Calculated properties

compound	space group	method	enthalpy of formation [eV per atom]
CuAlSeS	Pna21	HSE06	-0.89
BiNbO4	Cc	r2SCAN	-2.20
Nb4Tc2O15	C2/c	r2SCAN	-2.42
TiCo3	I4/mmm	r2SCAN	-0.13
Cu3CrTe2S2	Cmm2	r2SCAN	-0.32
TiO(CO3)	P212121	r2SCAN+rVV10	-2.32
CoSn2O2F3	Pc	r2SCAN+U+rVV10	-2.02
Y3ThH6	R-3m	r2SCANh	-0.70
Cd3TeO5	P3121	r2SCAN+rVV10	-1.26
Ca2LaSe	P4/nmm	r2SCAN	-1.07
Ni2Pd3Au	Pmma	r2SCAN	-0.03
CSb7	P2/m	r2SCAN+rVV10	0.02
GeSbBr8	P-1	r2SCAN+rVV10	-0.59
Sc3CoC4	Immm	r2SCAN	-0.53
NbCoAl	Imma	r2SCAN	-0.37
Zr7C2	R3m	r2SCAN	-0.47
Sr2Zn2TiN4	P21/c	r2SCAN	-0.84
Cd3BeCr8S16	P63mc	r2SCAN	-1.02
AgSbSe	P-3m1	r2SCAN+rVV10	-0.10
La2PdS5	Pnma	r2SCAN+rVV10	-1.70
Sc2SnSe5	P-1	r2SCAN+rVV10	-1.38
NaTl2CuSiTe4	Ima2	r2SCAN+rVV10	-0.35
Bi2IrTe5	R-3m	r2SCAN+rVV10	-0.23
TiTaF7	I4mm	r2SCAN+U+rVV10	-3.35